{"compound": "IrAlF6", "space_group": "R-3", "method": "PET-OMat-S (machine-learned potential)", "remark": "without LO-TO splitting", "highest zone-center phonon [cm⁻¹]": 641}
{"compound": "LaTa3O9", "space_group": "Pnma", "method": "r2SCAN meta-GGA", "remark": "without LO-TO splitting", "highest zone-center phonon [cm⁻¹]": 906}
{"compound": "V2Mn2C3", "space_group": "C2/m", "method": "PET-OMat-S (machine-learned potential)", "remark": "without LO-TO splitting", "highest zone-center phonon [cm⁻¹]": 736}
{"compound": "SbAl7As8", "space_group": "Pmm2", "method": "PET-OMAD-S (machine-learned potential)", "remark": "without LO-TO splitting", "highest zone-center phonon [cm⁻¹]": 379}